Computed values

Task: estimate the PBEsol result for the (100) surface of CaCuSn (P4/nmm) (8.9 Å film).
Answer: WF 3.73 eV